Q: What does MACE-MPA-0 (machine-learned potential) give for zeta′-SnAu5 (+0.8% [0001] uniaxial strain)?
A: The total energy per atom referenced to zero strain is 0.108 meV atom⁻¹ and the uniaxial stress (tension positive) is 0.222 GPa.

Q: What does GGA-PBEsol give for Cd2CaP2 (No. 164) (biaxially strained by -1.2% in the (0001) plane)?
A: The total energy per atom referenced to zero strain is 3.262 meV atom⁻¹ and the mean in-plane stress σ_∥ (positive = tensile) is -1.864 GPa.

Task: estimate the SCAN result for α-germanium(II) telluride (No. 160) ((0001) in-plane biaxial strain of +1.6%, no out-of-plane cell relaxation).
Answer: total energy per atom referenced to zero strain 4.676 meV atom⁻¹ and mean in-plane stress σ_∥ (positive = tensile) 1.829 GPa

Q: What does optB88-vdW give for ordered Ga0.5Al0.5N (No. 123) (-3% [001] uniaxial strain)?
A: The total energy per atom referenced to zero strain is 7.349 meV atom⁻¹ and the uniaxial stress (tension positive) is -8.877 GPa.

Task: estimate the GGA-PBE result for ScGaN2 (R-3m) (+2% biaxial strain in the (0001) plane, other dimensions held).
Answer: total energy per atom referenced to zero strain 12.80 meV atom⁻¹ and mean in-plane stress σ_∥ (positive = tensile) 9.456 GPa

Q: What does GFN1-xTB (tight binding) give for ordered AlP0.5As0.5 (No. 115) ((001) in-plane biaxial strain of +4.5%, no out-of-plane cell relaxation)?
A: The total energy per atom referenced to zero strain is 36.12 meV atom⁻¹ and the mean in-plane stress σ_∥ (positive = tensile) is 5.351 GPa.

Q: What does PET-OMAD-S (machine-learned potential) give for titanium (Ti) (No. 225) (biaxially strained by +1.6% in the (111) plane)?
A: The total energy per atom referenced to zero strain is 4.646 meV atom⁻¹ and the mean in-plane stress σ_∥ (positive = tensile) is 2.801 GPa.

Q: What does GGA-PBEsol give for B1 common salt (-1.6% [110] uniaxial strain)?
A: The total energy per atom referenced to zero strain is 0.776 meV atom⁻¹ and the uniaxial stress (tension positive) is -0.569 GPa.

Task: estimate the DFT-LDA result for LaSF (P4/nmm) (+3% biaxial strain in the (001) plane, other dimensions held).
Answer: total energy per atom referenced to zero strain 23.85 meV atom⁻¹ and mean in-plane stress σ_∥ (positive = tensile) 6.522 GPa

Q: What does r²SCAN+rVV10 give for orthorhombic SiS2 (Ibam) (+1.2% uniaxial strain along [100])?
A: The total energy per atom referenced to zero strain is 0.041 meV atom⁻¹ and the uniaxial stress (tension positive) is 0.065 GPa.

Task: estimate the GGA-PBEsol result for NaN3 (R-3m) (+0.8% biaxial strain in the (0001) plane).
Answer: total energy per atom referenced to zero strain 0.043 meV atom⁻¹ and mean in-plane stress σ_∥ (positive = tensile) 0.291 GPa

Task: estimate the GGA-PBEsol result for CdAs2 (I4122) (-1.6% biaxial strain in the (001) plane).
Answer: total energy per atom referenced to zero strain 2.663 meV atom⁻¹ and mean in-plane stress σ_∥ (positive = tensile) -0.976 GPa